When the reaction Zr(HCOO)3* + F* → Zr vacancy + ZrF(HCOO)3(g) at a top Zr atom (originally bonded to 6 F) on β-ZrF4 (-111) facet (1.80 nm² slab cell) is calculated with r²SCAN+rVV10 (remark: not checked against measurements), the E_des of the etch product is 3.25 eV.